When Pd5Al3 in #65 (constrained to the Ni5Al3 lattice) is calculated with LDA, the density of states within about 0.2 eV of the Fermi energy is 0.263 states/eV per atom.
We ran HSE06 on SrMg2Y in #225 and found that its density of states within about 0.2 eV of the Fermi energy is 0.752 states/eV per atom, its Fermi velocity averaged over the Fermi surface is 4.850 10⁵ m/s, its GH is 18.97 GPa, its Hill Young's modulus EH is 47.21 GPa, its C11 is 43.17 GPa and its C12 is 24.51 GPa.
We ran GGA-PBEsol on Mg2GaSi in #38 (-2.25% strain along the [100] axis, no transverse cell relaxation) and found that its density of states within about 0.2 eV of the Fermi energy is 0.225 states/eV per atom, its Fermi velocity averaged over the Fermi surface is 8.303 10⁵ m/s, its ΔE vs. the undeformed cell is 4.102 meV per atom and its tension-positive uniaxial stress is -3.198 GPa.
We ran rev-vdW-DF2 on La2CuZn in #25 and found that its density of states within about 0.2 eV of the Fermi energy is 0.771 states/eV per atom and its Fermi velocity averaged over the Fermi surface is 3.633 10⁵ m/s.